First-principles data

Crystal; Case; Functional; Remark; (0/-1) charge transition level above the VBM of orthorhombic Hf0.5Zr0.5O2 [eV]
H_i near the o-Hf0.5Zr0.5O2(100)/a-Al2O3 interface; 0.2 Å from interface 2 on the orthorhombic Hf0.5Zr0.5O2 side, q = +1: bonded to 1 O, q = -1: bonded to 1 Al; DFT-r2SCAN; "one site in one model; a metastable level in HSE06; the H stays a proton, with its electrons on the stack's own atoms; its depth differs with its charge; the same calculation in HSE06 missed its lab check"; 1.66